First-principles data

Task: estimate the ωB97X-D3(BJ) result for gaseous BCl2(OH)⁻ (doublet, anion of: dichloro(hydroxy)borane) (remark: the ion is at best metastable).
Answer: center-to-ligand d_min(B–Cl) 1.868 Å, maximum centre-to-ligand B–Cl distance 1.922 Å, B–O distance 1.420 Å, θ(Cl–B–Cl) 111 °, Cl-B-O bond angle (min.) 111 ° and largest chlorine–boron–oxygen bond angle 112 °

Q: What does DD-RSH-CAM give for Fe replacing B (Fe_B) in zincblende BN (remark: less sure for a partly filled d or f shell; this method missed its lab check)?
A: The (0/1−) acceptor level above the valence band is 4.01 eV and the (0/1−) acceptor level below the conduction band is 2.53 eV.

Q: What does RPBE give for the Zr adatom on CrB-structured ZrSi(010) with Si termination (ideal surface with the energetically preferred termination) (remark: not checked against measurements; uses lower magnetic states in which it wasn't relaxed)?
A: The effective formation energy (stoichiometric bulk reference, 300 °C) is 2.62 eV.

Task: estimate the DFT (PBEsol) result for rutile TiO2 with 2 Sr for Ti and 2 O vacancies in 8 formula units (lowest arrangement found, stress-free, space group P1, the ideal rutile cell's axes a ≤ b) (remark: not checked against measurements; the rutile cell is probably only metastable; the rutile cell is partly reconstructed; functionals give different forms of the rutile cell).
Answer: unit-cell edge length a 4.738 Å, b 4.822 Å, c lattice parameter 3.261 Å, formula unit volume Vfu 36.28 Å3 and maximum absolute deviation of the lattice angles α, β, γ from 90° 9.6 °

Task: estimate the LDA on r2SCAN+rVV10 geometries result for a free-standing HfO2 slab (parent phase: tetragonal P42/nmc, orientation: (112), cation layers: 8) (orientation given for a 3.6 × 3.6 × 5.2 Å bulk cell, each surface carrying 3 adsorbed HCl per 36 Å²) (remark: not checked against measurements; it may have no barrier to the lower form; only metastable).
Answer: surface energy (mean of both faces, relative to the crystal and free HCl at 0 K) -0.56 J m⁻², relative energy ΔE taking the bulk m-phase (P21/c) and isolated HCl at 0 K as zero -45.7 meV per cation and average adsorption energy E_ads per HCl molecule, referenced to the clean slab (negative if favourable) -1.874 eV

Q: What does BEEF-vdW on rev-vdW-DF2 geometries give for an ordered monolayer of the thiol C12H23F3S (R-SH → RS* + ½ H2, R = 12,12,12-trifluorododecyl) on pristine Cu(100) (coverage 3.94 molecules nm⁻², 1 per surface cell) (remark: not checked against measurements; without the metal adatoms that real thiolates bind)?
A: The SAM formation energy per molecule vs the unfunctionalized surface and gas-phase precursor (negative if exothermic) is -1.92 eV.

Q: What does HSE06 on r2SCAN geometries give for an O atom (bonded to 4 Zn; 3.00 Å from the defect) at an O vacancy holding one H (charge -1; as H on metal; the missing O was bonded to 1 Ga and 2 Zn; nearest metals Zn at 1.6 Å, Zn at 1.7 Å, Zn at 2.1 Å, Zn at 2.2 Å and Zn at 3.3 Å) in amorphous In-Ga-Zn oxide (In:Ga:Zn = 1:1:4) (remark: such values missed their lab check; a learned potential made the glass; it may ionize in a larger cell; metals trap two of the electrons, and in HSE06 such forms are almost never as stable as charge +1; includes a lasting rearrangement of the glass)?
A: The ¹⁷O NMR quadrupolar coupling parameter C_Q is -1.91 MHz.

Q: What does r2SCAN with semicore states give for a Zn atom (bonded to 4 O at 1.93 to 2.01 Å) (the higher in coupling of 2 such) in a-InZnO (In:Zn = 1:5) (pristine structure from quench run 1) (remark: such values missed their lab check; a learned potential made the glass)?
A: The C_Q(⁶⁷Zn) is 26.2 MHz.